Calculated properties

Compound  Symmetry  Case  Method  Remark  Result  experimental value
(001)-oriented Pb2SO4F2 surface  C2/c  slab thickness = 8.2 Å  LDA  -  CBM depth below vacuum 2.36 eV  -
chalcopyrite CdGeP2  I-42d  -  HSE06  -  calculated largest Eg near the Fermi energy 1.669 eV; calculated E_LUMO − E_HOMO 1.669 eV  band gap 1.8 eV
anticotunnite Li2S  -  neutral missing Li atom (v_Li) (4-fold site), 48-atom simulation cell, Li-rich chemical potentials  HSE06  doubtful: it includes the strain energy of another functional's geometry  energy of formation 3.78 eV  -
AuAgSn2  P21/m  (001) surface, 14.1 Å film  r2SCAN  -  work function Φ 4.18 eV  -
CdBr2  R-3m  sheet, 4 layers  r²SCAN+rVV10  -  CBM effective mass 0.29 m₀  -
L12 TiPt3  Pm-3m  Sc substituting for Pt, 16.7% Sc  r2SCAN  -  average distance from the impurity site to the 12 nearest atoms 2.804 Å; volume change per atom 3.378 %  -
lonsdaleite (C)  P63/mmc  -  AM05  -  calculated energy gap 3.25 eV  C (diamond II, Fd-3m): band gap 5.47 eV
Mg5Ag4Cu  P4/mmm  -  HSE06  doubtful: it includes the strain energy of another functional's geometry  E_f -0.20 eV per atom  -
SrAg3Ga  I4mm  neutral Ga self-interstitial (Ga_i), simulation box of 25 atoms  r²SCAN+SOC  -  density of states N(E) averaged over approximately EF ± 0.4 eV 0.390 states/eV per atom  -
In5GaP2As4  P3m1  neutral As-on-P antisite (next to 4 In), 36-atom cell, from the pure elements  PBEsol  -  energy of formation 0.03 eV  -
(110)-oriented PdNiZnIn surface  F-43m  slab thickness = 8.7 Å  HSE06  -  work function Φ 4.61 eV  -
Sn2GeSi3N8  R3m  neutral missing Si atom (v_Si), simulation box of 28 atoms  DD-r²SCANH  -  total magnetic moment per cell 4 Bohr magnetons; max. atomic spin moment ms 0.621 Bohr magnetons  -
Zr2Fe2In  P4/mbm  substitutional Na on the Zr site (Na_Zr), site fraction 1/12  PBEsol  -  ΔE_sub 2.83 eV  -
AlMg2SbO6  R3  -  SevenNet-l3i5+D3(BJ) (machine-learned potential)  -  Voigt–Reuss–Hill shear modulus 104.5 GPa; Hill-averaged Young's modulus 263.3 GPa; elastic constant C11 334.8 GPa; elastic constant C12 123.7 GPa; elastic constant C13 106.4 GPa; elastic constant C33 302.1 GPa  -
(010)-oriented Hf3ZrC2N2 surface  C2/m  slab thickness = 8.1 Å  r2SCAN  -  mean nearest-neighbour (NN) spacing 2.190 Å; extent of the slab's atomic coordinates along the surface normal 6.482 Å; separation of the closest pair of atoms 2.116 Å  -
Sr2Ag2PBi  P3m1  (11-20) surface, 6.9 Å film  r2SCAN  -  valence band maximum below the vacuum level 4.08 eV  -
(110)-oriented Sc2RuCo surface  Fm-3m  slab thickness = 8.8 Å  HSE12s  -  calculated energy gap 0.00 eV  -
(101)-oriented SrCo2Sb2 surface  I4/mmm  slab thickness = 4.0 Å  PBEsol+DMFT  -  maximum long-time d-shell magnetic moment in the paramagnetic phase 0.989 Bohr magnetons; max. instantaneous d moment 1.617 Bohr magnetons; quasi-particle mass in units of the bare band mass 3.081  -
ZnCd3Sn4As6Sb2  P1  -  PET-MAD-S 1.6+D3(BJ) (machine-learned potential)  -  Voigt–Reuss–Hill shear modulus 23.33 GPa; Hill-averaged Young's modulus 61.05 GPa; highest Gamma-point phonon wavenumber of the calculated cell 226.6 1/cm; ΔH_mix relative to Cd2Sn2As3Sb (C2) and Zn2Sn2As3Sb (C2) 6.146 meV per atom; polycrystalline Poisson's ratio ν (Hill average) 0.308; longitudinal sound speed in the polycrystalline material 3.844 km s⁻¹  -
ScGaO3  R3  neutral Ga-on-Sc antisite (Ga_Sc) (site 1 of 2), 40-atom simulation cell, with respect to the elemental phases  r2SCAN  -  energy of formation 4.14 eV  -
Ca2RhPt3Sn4  P-4m2  neutral Sn vacancy (site 1 of 3), 30-atom cell  HSE06  -  density of states N(E) averaged over approximately EF ± 0.4 eV 0.423 states/eV per atom  -
Al2PbBr6  R3  -  HSE06+D3(BJ)  -  calculated energy gap 3.21 eV  -
(110)-oriented MgScZr2 surface  Pmm2  slab thickness = 10.3 Å  PBEsol  -  specific surface energy 1.43 J/m2  -
Sc2In3AlN6  P31m  substitutional O on the N site (O_N) (next to 3 In and 1 Sc), 5.56% O substitution  PBEsol  -  R(589 nm) 18.43 %; n(589 nm) 2.502; n(193 nm) 1.894; absorption index k at 193 nm 1.829  -